Simulation summary

W substituting for Ru in amorphous Ru50Zr50 (mean over sites) was studied in RPBE on r2SCAN geometries (remark: not checked against measurements; a learned potential made the glass), where its substitution energy (against bulk W and bulk Ru) equals 1.29 eV. the reaction CCHCH(C)O* → CCHCHC* + O* on Ir(211) was studied in r2SCAN+rVV10//rev-vdW-DF2 (remark: the same calculation in rev-vdW-DF2 missed its lab check), where its activation barrier from the adsorbed reactant equals 0.54 eV. Within LAK on r2SCAN geometries, GaAs (F-43m) with S replacing 1.56% of the As atoms (3.4×10²⁰ cm⁻³) (periodic array of neutral dopants, at the undoped r2SCAN lattice, no spin-orbit coupling) (remark: not checked against measurements) is found to have a Fermi level above the conduction band edge (undoped host with as many electrons in rigid bands) of 0.479 eV and a density of states at the Fermi level (undoped host with as many electrons in rigid bands) of 2.5e+21 per eV per cm³. an isolated system of one neutral boron atom and one neutral oxygen atom (lowest electronic state found, spin-unrestricted) was studied in scalar-relativistic r2SCAN, where its expectation value of S² (0.6 Å apart) equals 0.75, its expectation value of S² (0.7 Å apart) equals 0.75, its expectation value of S² (0.8 Å apart) equals 0.76, its expectation value of S² (0.9 Å apart) equals 0.76 and its expectation value of S² (1 Å apart) equals 0.76. Within scalar-relativistic r2SCAN, an isolated system of one neutral manganese atom and one neutral antimony atom (lowest electronic state found, head-on collision, by centre-of-mass energy) (remark: not checked against measurements) is found to have a distance of closest approach (at 1 eV) of 1.962 Å, a distance of closest approach (at 3 eV) of 1.850 Å, a distance of closest approach (at 10 eV) of 1.645 Å, a distance of closest approach (at 30 eV) of 1.399 Å, a distance of closest approach (at 100 eV) of 1.117 Å and a distance of closest approach (at 300 eV) of 0.858 Å. halite-type ZnO with magnesium replacing 4.17% of the host cations (stress-free, one quasi-random Zn46Mg2O48 cell) was studied in r2SCAN meta-GGA (remark: the same calculation in r2SCAN+rVV10 missed its lab check), where its energy relative to the wurtzite phase equals 188.6 meV per formula unit. Within r2SCAN-D4//ωB97X-D3(BJ), the gas-phase DEA channel MoOCl(NH2) + e⁻ → MoOCl + NH2⁻ (remark: not checked against measurements; a ground state's spin is unsure) is found to have a thermochemical threshold energy at 0 K of 3.09 eV. Within ωB97M-V//ωB97X-D3(BJ), the gas-phase dissociative ionization e⁻ + InH2(OMe) → InH2⁺ + OCH3 + 2 e⁻ (remark: not checked against measurements) is found to have a thermochemical threshold energy at 0 K of 9.95 eV. Within LC-ωPBE-D3(BJ)/SMD//B3LYP-D4 with no outer waters, the complex formation equilibrium NH3 + [Ni(NH3)(H2O)5]²⁺ ⇌ [Ni(NH3)2(H2O)4]²⁺ + H2O in aqueous medium (remark: the same calculation in ωB97M-V/SMD missed its lab check; the method's mean absolute error on like measurements is 8.8 log units) is found to have a log10 of the binding constant at 25 °C of 6.2. Within r2SCAN + T-matrix and Boltzmann transport, La on Si's site in beta-Si3N4 (P63/m) (charge -1, La relaxed off the site, like an interstitial beside a vacancy, no free-carrier scattering, 1e20 defects/cm³, averaged over directions) (remark: this method missed its lab check on dopants that give free carriers; the defect's scattering is probably a little low; this method makes the pure crystal's conductivity far too high; a defect's relative effect may be much too large) is found to have a reduction of the lattice thermal conductivity at 300 K of 73 %. Within scalar-relativistic r2SCAN, an isolated system of one neutral cesium atom and one neutral lutetium atom (lowest electronic state found, classical scattering by the repulsive part of the potential, Cs striking Lu at rest, by laboratory energy) (remark: not checked against measurements) is found to have a nuclear stopping cross section (at 176 eV) of 513 eV Å², a nuclear stopping cross section (at 528 eV) of 963 eV Å², a nuclear stopping cross section (at 1760 eV) of 1800 eV Å² and a nuclear stopping cross section (at 5279 eV) of 3050 eV Å². The point defect N_{i} in alpha-gallium oxide was studied in G0W0@r2SCAN + r2SCAN relaxation energies (remark: a lower state may be missing; an unsure finite-size correction; the host's gap may be too narrow; not converged with the cell's size; not checked against measurements), where its transition level above valence band (+5/+3) equals 1.12 eV. The reaction Si2H6(g) + H* → SiH3* + SiH4(g) (exchange with a surface group; the molecule's Si atom gives one of its own H atoms to the leaving group, and takes the surface's) at a surface Si atom on Si(111) surface covered with adsorbed hydrogen (1.15 nm² cell) was studied in transition-state theory on r2SCAN+rVV10 (remark: not checked against measurements; a higher saddle may lie on the way), where its log10 of the rate of crossing the barrier in s⁻¹ (from the gas at 1 Torr, per free site, 400 °C) equals -9.4, its log10 of the rate of crossing the barrier in s⁻¹ (from the gas at 1 Torr, per free site, 600 °C) equals -6.6, its log10 of the rate of crossing the barrier in s⁻¹ (from the gas at 1 Torr, per free site, 800 °C) equals -4.7 and its log10 of the rate of crossing the barrier in s⁻¹ (from the gas at 1 Torr, per free site, 1000 °C) equals -3.5. Within DFT-LDA, the 8-formula-unit anatase TiO2 cell containing 4 Al_Ti and 2 oxygen vacancies (V_O) (lowest arrangement found, stress-free, space group P1, the ideal anatase cell's axes a ≤ b) (remark: the same calculation in PBEsol on the r2SCAN+rVV10 structure missed its lab check; the anatase cell is probably only metastable; the anatase cell is partly reconstructed) is found to have an optical permittivity along a of 4.11, an optical permittivity along b of 4.21 and an optical permittivity along c of 4.65. The reaction N-H* + MoO2Cl2 → N-MoOCl2(OH)* on AlN(0001), with NH2 on three in four of the top Al atoms and NH3 on the rest (1.00 nm² cell) was studied in rev-vdW-DF2//r2SCAN+rVV10 (remark: not checked against measurements; other bonds change too; the polar slab has an unscreened field), where its reaction energy (from the separated reactants to the adsorbed products, with the surface annealed) equals -0.82 eV. Within transition-state theory on rev-vdW-DF2//r2SCAN+rVV10, the reaction O-H* + Hf(NMe2)4 → O-Hf(NMe2)3* + HNMe2 (Hf(NMe2)4 = tetrakis(dimethylamido)hafnium) at a full inhibitor layer of butylamine (bound by BuNH2 + OH* → C4H10N* + H2O; 4.2 per nm²), less one molecule per cell, on amorphous HfO2 film surface with an areal OH density of 6.7/nm² (1.19 nm² cell, gas at 10 Pa) (remark: not checked against measurements; from a constrained structure, not a true saddle; one patch of a glass that a learned potential made; the separated products may be too high; the top may be a constrained point on the way into the layer; with estimated vibrations) is found to have a log10 of the net rate per site in s⁻¹, ignoring competing reactions (150 °C) of -7.9, a log10 of the net rate per site in s⁻¹, ignoring competing reactions (250 °C) of -7.8 and a log10 of the net rate per site in s⁻¹, ignoring competing reactions (350 °C) of -7.8. the reaction SiH* → H* + Si* on Si-terminated ZrSi2(021) (axes c < a < b) was studied in RPBE//rev-vdW-DF2 (remark: not checked against measurements), where its reaction energy (each species adsorbed separately) equals -0.18 eV. The band of the Al-O stretch of OH bonded to Al (the highest in wavenumber of 3 such; one mode per cell) on amorphous Al2O3 surface model (OH coverage = 7.2 nm⁻²) (1.1 nm² cell) was studied in rev-vdW-DF2 (remark: such values missed their lab check in r2SCAN+rVV10; one small patch, and a learned potential made the glass), where its harmonic wavenumber equals 796 cm-1. A Ga atom (bonded to 4 O; 3.42 Å from the defect) (the lower in coupling of 2 such) at interstitial H (charge +1; as a hydroxyl; nearest metals Ga at 2.3 Å, Zn at 2.6 Å, Zn at 2.7 Å, Ga at 2.9 Å and In at 3.1 Å) in underdense amorphous InGaZnO4 of density 5.53 g/cm³ was studied in r2SCAN meta-GGA (remark: such values missed their lab check; a learned potential made the glass), where its quadrupole coupling C_Q of ⁷¹Ga equals -12.9 MHz and its field-gradient asymmetry η equals 0.76. the gas-phase dissociation Al(OEt)2 → Al(OEt) + OEt was studied in r2SCAN-D4//ωB97X-D3(BJ) (remark: not checked against measurements; a structure keeps a stray imaginary mode), where its bond dissociation energy at 0 K equals 2.77 eV. Within DFT-LDA, Ti-substituted Pca2₁ ZrO2, 6.25% of cation sites ((111) film at -2% biaxial strain, one quasi-random Zr30Ti2O64 cell) (remark: not checked against measurements) is found to have a mean static permittivity (at fixed strain) of 24.8, a static permittivity normal to the film (at fixed strain) of 26.2, a mean optical permittivity of 5.65, a static permittivity along the long axis a (at fixed strain) of 21.5, a static permittivity along b (at fixed strain) of 26.7 and a static permittivity along the polar axis c (at fixed strain) of 26.2. The reaction C4H10O3P* + H2O → BuPO3H2 + OH* at a full inhibitor layer of butylphosphonic acid (bound by BuPO3H2 + OH* → PC4H10O3* + H2O; 3.4 per nm²) on amorphous SiO2 film surface with an areal OH density of 4.1/nm² (1.45 nm² cell, gas at 10 Pa) was studied in transition-state theory on r2SCAN+rVV10 (remark: this method missed its lab check on layers' densities and losses; one patch of a glass that a learned potential made; the saddle covers only part of the step; the slab has a lower form; the top comes before the co-reactant splits), where its Arrhenius activation energy of the reaction from the adsorbed state (250 °C) equals 1.37 eV, its log10 of the prefactor of the reaction from the adsorbed state in s⁻¹ (250 °C) equals 12.8, its log10 of the rate constant of the reaction from the adsorbed state in s⁻¹ (250 °C) equals -0.5, its log10 of the reverse rate constant in s⁻¹ (250 °C) equals 3.4 and its log10 of the reaction probability per collision (250 °C) equals -9.1. Within G0W0@r2SCAN + r2SCAN relaxation energies, the point defect P_{Hf} in zircon-type hafnium silicate (remark: the host's gap may be too narrow; not converged with the cell's size; not checked against measurements) is found to have a transition level above valence band (+1/-1) of 2.99 eV and a transition level above valence band (-2/-3) of 6.67 eV. Ge-doped t-Hf0.5Zr0.5O2 (P42/nmc, 6.25% Ge on cation sites) (clamped to the polar phase's (001) plane at -1% biaxial strain, in its own lowest orientation, one quasi-random Hf15Zr15Ge2O64 cell) was studied in DFT-LDA (remark: the same calculation in r2SCAN+rVV10 missed its lab check), where its mean static permittivity (at fixed strain) equals 39.3, its static permittivity normal to the film (at fixed strain, with its fourfold axis in the film's plane) equals 50.7, its lowest principal static permittivity (at fixed strain) equals 19.7, its middle principal static permittivity (at fixed strain) equals 45.0 and its highest principal static permittivity (at fixed strain) equals 53.2. The point defect V_{O} in hexagonal germanium dioxide (charge +1, spin 1/2, about C1 symmetry, nucleus: O with 2 Ge at 1.74 to 1.77 Å, 1.77 Å from the atom with the most spin, the higher in isotropic coupling's size of 2 such) was studied in HSE06 hybrid DFT (remark: this charge is never the stable one), where its principal ¹⁷O hyperfine value (smallest in size) equals -93.3 MHz, its principal ¹⁷O hyperfine value (middle in size) equals -93.8 MHz, its principal ¹⁷O hyperfine value (largest in size) equals -130 MHz and its core-polarization part of the isotropic ¹⁷O hyperfine coupling equals 7.75 MHz. Within r2SCAN+rVV10, B4 Zn0.67Mg0.33O with 8.33% Se occupancy of the anion site (stress-free, one quasi-random Zn32Mg16O44Se4 cell) (remark: not checked against measurements) is found to have an electromechanical coupling kt² of 11.0 %. the reaction Co(iPr-amd)2* → Co(CH3CH(CH2)NC(CH3)NCH(CH3)CH3)(iPr-amd)* + H* on Al/Co-terminated CoAl(110) (iPr-amd: N,N'-diisopropylacetamidinate) was studied in rev-vdW-DF2 (remark: this method missed its lab check; the program warned about an electronic state), where its activation barrier from the adsorbed reactant equals 0.47 eV. Within r2SCAN meta-GGA, Y-doped wurtzite GaN with Y on 16.7% of cation sites ((0001) film at +1% biaxial strain, one quasi-random Ga40Y8N48 cell, single domain) (remark: not checked against measurements) is found to have a piezoelectric constant e33 of 1.50 C/m², a piezoelectric constant e31 of -0.48 C/m², a piezoelectric constant e15 of -0.26 C/m² and a piezoelectric constant e31,f of a clamped film of -1.08 C/m². Within RPBE, the hcp Ru(0001) / C11b MoSi2(110) junction (listed from the bottom up, matched at 3:1 surface cells, strained by up to 1.9%, close-packed rows parallel) (remark: the same calculation in r2SCAN missed its lab check; an idealized interface) is found to have a work of adhesion (between the lower Ru and the upper MoSi2) of 4.07 J/m². an anatase TiO2 supercell of 8 formula units with 1 Al and 1 V substituting for Ti (lowest arrangement found, stress-free, space group P2) was studied in r2SCAN+rVV10 (remark: not checked against measurements), where its share of O in the valence band edge equals 0.96, its share of V in the conduction band edge equals 0.74, its share of Ti in the conduction band edge equals 0.13 and its share of O in the conduction band edge equals 0.12. Within r2SCAN+rVV10//rev-vdW-DF2, the elementary step SiH3OC(CH3)(CHC(CH3)(O))(ads) → acac(ads) + SiH3(ads) on the Mo(110) surface (acac: acetylacetonate) (remark: not checked against measurements; a lower, chelated state may have been missed) is found to have a reaction energy (each species adsorbed separately) of -0.71 eV. Within rev-vdW-DF2//r2SCAN+rVV10, the reaction S (adatom) + Si (top layer) → S (top layer) + Si (adatom) (incorporation of an adatom) on clean Si(001)-2×1, strained by +1.5% in its plane (2.44 nm² cell) (remark: not checked against measurements) is found to have an incorporation energy (negative if favourable) of 0.65 eV.